{"compound": "bare m-HfO2(001) surface", "system": "C atom (bonded to 3 H and C; 1.9 Å above the adsorbate-free surface's top heavy atom) of intact adsorbed AlEt3, θ = 0.95 nm⁻²", "method": "PBEsol ΔSCF on r²SCAN+rVV10 geometries", "remark": "its lab check passed, but had no case like this; the surface is metastable, as it has a lower form; at best metastable, as a reacted form is lower", "C 1s BE (vs. E_vac of the adsorbate-free surface, one-point calibration to experiment) [eV]": 290.28}